DFT results

monoclinic Bi4InS7 in Cm, (100)-oriented surface, terminated by half a layer of Bi, with S beneath and, on the other side, terminated by half a layer of Bi, with S and S beneath / r2SCAN+rVV10 / mean surface energy γ: 0.32 J m⁻² / average isotropic surface stress (positive = tensile): 0.7 N/m
orthorhombic NaHoGeO4 in Pnma, (110)-oriented surface, terminated by 2 O, with GeO2 beneath, from the bulk band edges / HSE06 hybrid DFT (remark: 4f levels left out) / E_vac − E_VBM: 7.7 eV
SrBi2O4 in C2/m / r2SCAN+rVV10 / cell volume per atom: 18 Å³ per atom
monoclinic LaTaO4 in P21/c, interstitial Ta / r2SCAN with HSE06 band edges (remark: further charges may be stable) / transition level ε(+5/+3) measured from the VBM: 3.90 eV / transition level ε(+5/+3) measured down from the CBM: 1.13 eV / transition level ε(+3/+2) measured from the VBM: 4.18 eV / transition level ε(+3/+2) measured down from the CBM: 0.85 eV / transition level ε(+2/+1) measured from the VBM: 4.21 eV / transition level ε(+2/+1) measured down from the CBM: 0.81 eV
wurtzite GaN, interstitial Al (Al_{i}) diffusion, q = +1 / r2SCAN meta-GGA (remark: this method missed its lab check) / migration energy barrier Em within the (0 0 1) plane: 1.52 eV
Hf2Ge0.25Ni0.75 in I4/mcm, random mixed crystal / r2SCAN meta-GGA / mean Hf–Ge NN distance: 2.79 Å / mean Hf–Ni NN distance: 2.74 Å / average NN distance d(Ge–Ge): 2.85 Å / mean Ge–Ni NN distance: 2.64 Å / average NN distance d(Ni–Ni): 2.57 Å
monoclinic RuBrCl5 in C2/c / r2SCAN+rVV10 / energy above hull (E_hull): 17 meV/atom / E_coh per atom: 2.69 eV per atom / mass density: 3.35 g cm⁻³
MgTe2O5 in Pbcn, F on O's site, site 8d at 0.19 0.21 0.18, in the growth that favours it most / r2SCAN with HSE06 band edges / formation energy in the +1 charge state with the Fermi level at the valence band maximum: -0.47 eV / formation energy in the 0 charge state with the Fermi level at the valence band maximum: 1.65 eV / formation energy in the -1 charge state with the Fermi level at the valence band maximum: 3.42 eV
Cs5FeO4 in P21/c, (100) surface, ending in Cs over O and Cs / r2SCAN+U+rVV10 (remark: The ionisation energy lies outside the usual range, so it may be wrong) / surface energy γ: 0.3 J m⁻²
tetragonal Fe6GaSi in P4/mmm, (101)-oriented surface, terminated by half a layer of Fe, with 2 Fe and GaSi beneath / r2SCAN meta-GGA / mean of the two principal surface stresses (tension positive): 0.7 N/m
bixbyite Sc2O3, Al_{Sc}-Va_{Sc} associate / HSE06 hybrid DFT (remark: the host may rearrange around Al_Sc–v_Sc(+2); the host may rearrange around Al_Sc–v_Sc(+1)) / transition level ε(+2/+1) measured from the VBM: 0.72 eV / transition level ε(+2/+1) measured down from the CBM: 4.98 eV
hexagonal La3CuSiS7 in P6_3, electron self-trapping / r2SCAN meta-GGA (remark: no self-trapped carrier was found) / E_trap: 0.00 eV
monoclinic CuGaTeS in Cc, H_{i} / HSE06 hybrid DFT / transition level ε(+1/-1) measured from the VBM: 0.93 eV / transition level ε(+1/-1) measured down from the CBM: 0.70 eV
orthorhombic SrSnO3 in Cmcm, Sn_{i} / DD-RSH-CAM (remark: further charges may be stable) / transition level ε(+4/+2) measured from the VBM: 2.63 eV / transition level ε(+4/+2) measured down from the CBM: 2.84 eV / transition level ε(+2/0) measured from the VBM: 4.95 eV / transition level ε(+2/0) measured down from the CBM: 0.52 eV
IrF3 in R-3c, O on F's site, in the growth that favours it most / r2SCAN with HSE06 band edges / midgap formation energy: 0.18 eV
chekhovichite (Bi2Te2O5(TeO3)2), Te_{i} / HSE06 hybrid DFT / transition level ε(+4/0) measured from the VBM: 2.17 eV / transition level ε(+4/0) measured down from the CBM: 1.90 eV / transition level ε(0/-1) measured from the VBM: 2.53 eV / transition level ε(0/-1) measured down from the CBM: 1.54 eV / transition level ε(-1/-2) measured from the VBM: 2.57 eV / transition level ε(-1/-2) measured down from the CBM: 1.49 eV
BaSrMnSe3 in Pnma, (101) surface, ending in Sr over 2 Se and BaSe, from the bulk band edges / HSE06 hybrid DFT / E_vac − E_VBM: 3.9 eV
monoclinic GeSi2As3 in C2/m / HSE06 hybrid DFT / calculated monolayer bandgap Eg: 2.17 eV
monoclinic Ba2TeSe5 in Cm, (001)-oriented surface, BaSe2-terminated, with Te beneath, from the bulk band edges / HSE06 hybrid DFT / E_vac − E_VBM: 4.7 eV
triclinic CaHfTi2O7 in P-1, Va_{Ca}, lattice site 2i, frac. coords [0.0, 0.25, 0.01] / DD-RSH-CAM / transition level ε(+4/+2) measured from the VBM: 0.98 eV / transition level ε(+4/+2) measured down from the CBM: 4.87 eV / transition level ε(+2/+1) measured from the VBM: 1.88 eV / transition level ε(+2/+1) measured down from the CBM: 3.98 eV
ThTe2I2 in C2/m / r2SCAN+rVV10 / exfoliation energy: 14.0 meV Å⁻² / E_exf per atom: 77 meV/atom / monolayer IP: 5.75 eV
monoclinic AgAuCl4 in C2/c / r2SCAN+rVV10 / exfoliation energy: 15.0 meV Å⁻² / E_exf per atom: 65 meV/atom / monolayer IP: 7.00 eV / single-layer electron affinity: 5.91 eV
Hf2Al3 in Fdd2, (100) surface, ending in HfAl over Al / r2SCAN meta-GGA / WF: 4.0 eV
cubic YScZnGa in F-43m, (100)-oriented surface, ZnGa-terminated, with YSc beneath and, on the other side, YSc-terminated, with ZnGa beneath / r2SCAN meta-GGA / mean surface energy γ: 1.52 J m⁻² / average isotropic surface stress (positive = tensile): 0.9 N/m